Within optB88-vdW, a sheet of Hf2ZrS6 (R-3) (2 layers) is found to have a cleaving energy of 0.4 J/m^2.
Within GGA-PBE, the (110) facet of CoMnVTi (P4mm) (4.1 Å film) is found to have a surface energy per unit area of 2.3 J/m^2.
Neutral antisite Al on the Ga sublattice (Al_{Ga}) in monoclinic AlGaO₃ (30-atom cell, from the pure elements) was studied in SevenNet-l3i5 (machine-learned potential), where its E_f equals -2.9 eV.
The (001) facet of MoIn₂O₆ (P4₂/mnm) (19.3 Å film) was studied in r²SCAN, where its electron affinity (EA) equals 3.4 eV.
The (112̄0) facet of CuPt-ordered In₂AsSb (4.5 Å film) was studied in GGA-PBEsol, where its electron affinity (EA) equals 3.7 eV.
P substituting for Si (site 2 of 3) in GeSi5C5Sn (R3) (1 in 10) was studied in PBE+D3 (remark: doubtful), where its total spin moment ms of the cell equals 0.095 Bohr magnetons and its max. atomic spin moment ms equals 0.021 Bohr magnetons.
Within GGA-PBEsol, RbAg4In6 (P-6m2) is found to have a DOS within ~0.4 eV of EF of 0.323 states/eV per atom.
The (010) facet of Ga₃PSb₂ (Imm2) (12.7 Å film) was studied in GGA-PBE, where its electron affinity (EA) equals 4.3 eV.
The (112̄0) facet of ZnCdO₂ (R3m) (6.9 Å film) was studied in GGA-PBE, where its calculated min. direct gap equals 0.911 eV.
Within LDA, a sheet of α-SnO (P4/nmm) (1 layer) is found to have a cleaving energy of 0.6 J/m^2.
Within GGA-PBEsol, A15 Nb3Ge (Pm-3n) is found to have a DOS within ~0.4 eV of EF of 1.091 states/eV per atom.
Within PBEsol+D3(BJ), In₂Al₃As₃Sb₂ (Cm) is found to have an atomic volume of 27 Å³/atom.
Within GGA-PBEsol, a (001) thin film of germanium dioxide (GeO₂) (about 7 Å thick, with Hf for the outermost Ge) is found to have an IP of 3.9 eV.
The (001) facet of CuSr₂O₄ (I4/mmm) (12.4 Å film) was studied in GGA-PBE (remark: doubtful), where its DOS within ~0.2 eV of EF equals 0.471 states/eV per atom.
Ti₂GeO₆ (C2) was studied in GGA-PBEsol, where its crystallographic density Dx equals 2.857 g/cm³, its mean NN distance equals 1.771 Å, its unit-cell edge length b equals 5.600 Å, its β angle of the conventional unit cell equals 92.49 deg and its average bond length from Ti to its 4 closest atoms equals 1.809 Å.
An Al substitutional on Si (Al_{Si}) in GeSi₂O₆ (C2) (25% Al) was studied in SCAN, where its calculated widest gap in the density of states around EF equals 4.372 eV and its calculated HOMO-LUMO gap equals 0.000 eV.
Neutral antisite Cd on the Te sublattice (Cd_{Te}) in Cd₂SeTe (P4̄m2) (32-atom cell) was studied in HSE06@PBE, where its calculated widest gap in the density of states around EF equals 1.120 eV and its calculated HOMO-LUMO gap equals 1.120 eV.
The (11-20) surface of FePtNi (P3m1) (6.6 Å film) was studied in EAM (force field), where its surface energy per unit area equals 2.5 J/m^2.
The (001) facet of AgZr₂ (I4/mmm) (6.0 Å film) was studied in GGA-PBEsol, where its surface energy per unit area equals 2.4 J/m^2.
Within HSE06@PBE, strontium zirconate (SrZrO₃) (Pnma) is found to have a calculated VBM–CBM gap of 5.7 eV.
A neutral As vacancy (V_{As}) in AlGa₂N₂As (P3m1) (24-atom cell, from the pure elements) was studied in GGA-PBEsol, where its E_f equals -0.9 eV.
The (11-20) surface of MgCdZnTe3 (P3m1) (4.5 Å film) was studied in MACE-MPA-0 (machine-learned potential), where its surface energy per unit area equals 0.2 J/m^2.
NaKBr₂F₈ (I422) was studied in HSE06@PBE, where its calculated widest gap in the density of states around EF equals 4.734 eV and its calculated HOMO-LUMO gap equals 4.734 eV.
Within MACE-MPA-0 (machine-learned potential), Ni₃Fe₂Mn (Pmmm) is found to have a lowest optical-branch frequency at the BZ center (negative for an imaginary mode) of 102.7 cm^-1.
Within GGA-PBE, the (001) facet of TiGe₂O₆ (C2) (17.6 Å film) is found to have a mean NN distance of 1.766 Å, a distance between the top and bottom atomic planes of the slab of 14.87 Å and a minimum distance between any two atoms of 1.752 Å.
The (001) surface of beta-tin Si (I41/amd) (4.0 Å film) was studied in LDA, where its surface energy per unit area equals 1.1 J/m^2. Measurements on Si (Fd-3m) find a surface energy of 1.24 J/m² (single crystal, solid-vapour).
Within r²SCAN, a neutral Pt vacancy (V_{Pt}) (site 2 of 2) in Pt₂SrBaSb₆ (C2) (30-atom cell, from the pure elements) (remark: doubtful: it includes the strain energy of another functional's geometry) is found to have an E_f of 0.9 eV.
A neutral S vacancy (V_{S}) (next to 3 W) in CrWS₂Se₂ (P3m1) (24-atom cell, from the pure elements) was studied in LDA (remark: doubtful: it includes the strain energy of another functional's geometry), where its E_f equals 4.0 eV.
Within GGA-PBE, neutral interstitial O (Oᵢ) in LiH₂OBr (Cmcm) (40-atom cell, from the pure elements) is found to have an E_f of 0.5 eV.
Within LDA, CuGaSe2 (P-4m2) (remark: doubtful) is found to have a G_Hill of 31.66 GPa, a VRH Young's modulus of 83.46 GPa, a stiffness matrix element C11 of 124.1 GPa, a stiffness matrix element C12 of 40.63 GPa, a stiffness matrix element C13 of 63.51 GPa and a stiffness matrix element C33 of 105.0 GPa.
N substituting for O (site 3 of 3) in Al4CO4 (Cmc21) (1 in 16) was studied in GGA-PBEsol, where its total spin moment ms of the cell equals 1 Bohr magnetons and its max. atomic spin moment ms equals 0.406 Bohr magnetons.
Within LDA, a two-dimensional crystal of MoSeTe (P3̄m1) (1 layer) (remark: doubtful) is found to have an electron affinity (EA) of 3.7 eV.